* bare wurtzite ZnO(10-10), reaction AlCl3 → AlCl2* + Cl* (dissociative adsorption), periodic cell with a 1.34 nm² cross section: r²SCAN+rVV10 TS bond length of the new Al-O bond 1.80 angstrom, TS bond length of the new Cl-Zn bond 2.24 angstrom, TS bond length of the scissile Al-Cl bond 3.22 angstrom